Simulation summary

We ran PBEsol ΔSCF on r2SCAN+rVV10 geometries on a surface Hf atom (bonded to 6 O; 2.1 Å below the adsorbate-free surface's top heavy atom) beside the adsorbed product of the step O-H* + (O)2Hf(NMe2)2* → (O)3Hf(NMe2)* + HNMe2 (earlier: Hf(NMe2)4 binds at O-H and loses NMe2 as HNMe2, then the grafted group loses NMe2 as HNMe2 to another O-H) on hydroxyl-covered monoclinic HfO2(-111) with OH densities of 2.3 nm⁻² (terminal) and 2.3 nm⁻² (bridging) (coverage 0.76 per nm²) (remark: its lab check passed, but had no case like this; its calibration, in a metal, may not carry over; the product may have lower forms; less sure for a transition metal in a compound) and found that its Hf 4f7/2 core ionization energy (relative to the vacuum level of the surface with no adsorbate, calibrated using one experimental peak) is 20.94 eV.
When a Hf atom (in C2H8GaHfO3; bonded to 3 O, and to 2 O of the surface) of the adsorbed product of the step Hf-O-H* + GaMe3 → Hf-O-GaMe2* + CH4 (earlier: HfCl4 binds at O-H and loses Cl as HCl, then H2O replaces the grafted group's Cl with OH, releasing HCl (three times)) on α-cristobalite SiO2(101) slab with single (Q3) silanols at a coverage of 4.9 nm⁻² (coverage 0.61 per nm²) is calculated with r2SCAN ΔSCF on r2SCAN+rVV10 geometries (remark: its lab check passed, but had no case like this; its calibration, in a metal, may not carry over; the product may have lower forms; less sure for a transition metal in a compound), the Hf 4f7/2 core ionization energy (relative to the vacuum level of the surface with no adsorbate, calibrated using one experimental peak) is 22.63 eV.
When a Hf atom (in C9H24HfN3; bonded to 3 N, and to 2 N of the surface) of the adsorbed product of the step N-H* + Hf(NEtMe)4 → N-Hf(NEtMe)3* + HNEtMe on β-Si3N4(0001) surface with 6.0 NH2 and 6.0 NH groups per nm² (coverage 0.67 per nm²) is calculated with HSE06 ΔSCF on r2SCAN+rVV10 geometries (remark: its lab check passed, but had no case like this; its calibration, in a metal, may not carry over; the product may have lower forms; less sure for a transition metal in a compound), the Hf 4f7/2 core ionization energy (relative to the vacuum level of the surface with no adsorbate, calibrated using one experimental peak) is 19.24 eV.
We ran PBEsol ΔSCF on r2SCAN+rVV10 geometries on a Hf atom (bonded to 4 I, and to 2 O of the surface) of intact adsorbed HfI4 on (110) surface of molybdenum with a 2×1 superstructure of oxygen in threefold hollows at half-monolayer coverage (coverage 0.89 per nm²) (remark: its lab check passed, but had no case like this; its calibration, in a metal, may not carry over; less sure for a transition metal in a compound) and found that its Hf 4f7/2 core-level binding energy relative to EF (calibrated against one experimental peak) is 15.87 eV.
When a Hf atom (bonded to 4 Cl, and to N of the surface) of intact adsorbed HfCl4 on clean TiN(100) surface (coverage 0.86 per nm²) is calculated with PBEsol ΔSCF on r2SCAN+rVV10 geometries (remark: its lab check passed, but had no case like this; its calibration, in a metal, may not carry over; less sure for a transition metal in a compound), the Hf 4f7/2 core-level binding energy relative to EF (calibrated against one experimental peak) is 15.74 eV.
We ran PBEsol ΔSCF on r2SCAN+rVV10 geometries on a Hf atom (bonded to 4 I, and to 2 Ru and 2 Al of the surface) of intact adsorbed HfI4 on clean RuAl(110) surface (coverage 1.00 per nm²) (remark: its lab check passed, but had no case like this; partly dissociated, with a bond stretched by over 18%; its calibration, in a metal, may not carry over; less sure for a transition metal in a compound) and found that its Hf 4f7/2 core-level binding energy relative to EF (calibrated against one experimental peak) is 15.28 eV.
When a Hf atom (in Cl3Hf; bonded to 3 Cl, and to 3 Ru of the surface) of the adsorbed product of the step HfCl4 → HfCl3* + Cl* on bare Ru(0001) (coverage 0.99 per nm²) is calculated with PBEsol ΔSCF on r2SCAN+rVV10 geometries (remark: its lab check passed, but had no case like this; its calibration, in a metal, may not carry over; the product may have lower forms; less sure for a transition metal in a compound), the Hf 4f7/2 core-level binding energy relative to EF (calibrated against one experimental peak) is 15.41 eV.
When a Hf atom (in Cl3Hf; bonded to 3 Cl, and to 2 O of the surface) of the adsorbed product of the step O-H* + HfCl4 → O-HfCl3* + HCl on hydroxylated anatase TiO2 (001) facet with 4.7 singly coordinated OH groups per nm² (coverage 0.78 per nm²) is calculated with HSE06 ΔSCF on r2SCAN+rVV10 geometries (remark: its lab check passed, but had no case like this; the real surface's full reconstruction is left out; its calibration, in a metal, may not carry over; the product may have lower forms; less sure for a transition metal in a compound), the Hf 4f7/2 core ionization energy (relative to the vacuum level of the surface with no adsorbate, calibrated using one experimental peak) is 22.38 eV.
When a Hf atom (bonded to 4 O, and to 2 Cu of the surface) of intact adsorbed Hf(OMe)4 on adsorbate-free Cu (111) facet (coverage 1.14 per nm²) is calculated with r2SCAN ΔSCF on r2SCAN+rVV10 geometries (remark: its lab check passed, but had no case like this; its calibration, in a metal, may not carry over; less sure for a transition metal in a compound), the Hf 4f7/2 core-level binding energy relative to EF (calibrated against one experimental peak) is 15.84 eV.